formula & system & functional & remark & ¹⁷O QCC (C_Q) [MHz] \\
\hline
amorphous InGaZnO4 & O atom (bonded to 2 In, 1 Ga and 1 Zn; to 1 In, 1 Ga and 1 Zn without the defect; 3.61 Å from the defect) at interstitial H (charge +1; as a hydroxyl; nearest metals Zn at 2.5 Å, Zn at 2.5 Å, In at 2.6 Å, In at 2.8 Å and In at 3.1 Å) & HSE06 on r²SCAN geometries & such values missed their lab check; a learned potential made the glass; includes a lasting rearrangement of the glass & 2.74 \\